Calculated properties

GGA-PBEsol gives LiSnS2 in P-3m1 a net magnetization of 0.00 μ_B/atom.
r2SCAN+rVV10 predicts that Cs<sub>2</sub>NaAcI<sub>6</sub> in P2<sub>1</sub>/c has a net magnetization of 0.00 μ_B/atom.
Measurements on Fe2O3 (γ (maghemite), cubic) find a saturation moment per atom of 0.48 μB. HSE06+D3 gives Fe<sub>2</sub>O<sub>3</sub> in C2/c a net magnetization of 0.00 μ_B/atom.
r2SCAN+rVV10 predicts that PbSn<sub>2</sub>BrF<sub>5</sub> in P4mm has a net magnetization of 0.00 μ_B/atom.